{"formula": "bare, unpassivated (-111) surface of the monoclinic polymorph of HfO2", "case": "F atom (in F5W; bonded to W; 1.9 Å above the adsorbate-free surface's top heavy atom; one of 2 alike) of the adsorbed product of the step WF6 → WF5* + F*, coverage 0.76 per nm²", "xc": "HSE06 ΔSCF on r2SCAN+rVV10 geometries", "remark": "its lab check passed, but had no case like this; the product may have lower forms; less sure, as electrons probably drifted into a level that the hole pulls down", "EB(F 1s) (adsorbate-free surface E_vac = 0, calibrated to one experimental line) [eV]": 690.61}